First-principles data

CHGNet 0.3.0+D3(BJ) (machine-learned potential) gives Ag3Cu5O4 [Cm] (+1.5% biaxial strain in the (001) plane) a strain energy of 0.664 meV per atom and a mean in-plane stress σ$_{∥}$ (positive = tensile) of 0.438 GPa.
r²SCAN gives ScCu$_{3}$Se$_{3}$ [R-3] (-1.5% biaxial strain in the (0001) plane) (remark: doubtful) a conduction-band effective mass of 0.34 m0.
PBE predicts that B1 ScAs (+2% biaxial strain in the (001) plane) has a density of states within about 0.2 eV of the Fermi energy of 0.136 states/eV per atom, a strain energy of 9.934 meV per atom and a mean in-plane stress σ$_{∥}$ (positive = tensile) of 3.740 GPa.
LDA gives AlBP$_{2}$ [P3m1] (remark: doubtful: it includes the strain energy of another functional's geometry) an enthalpy of formation of 0.01 eV/atom.